Compound & Symmetry & Case & Method & Density of states within about 0.4 eV of the Fermi level [states/eV per atom] \\
\hline
pyrochlore Lu$_{2}$Ir$_{2}$O$_{7}$ & - & S-for-O substitution (next to 4 Lu), 1 out of 28 & PBEsol & 0.427 \\
rhombohedral Zr$_{2}$Nb$_{2}$C$_{3}$ & R$\bar{3}$m, no. 166 & - & optB88-vdW & 0.533 \\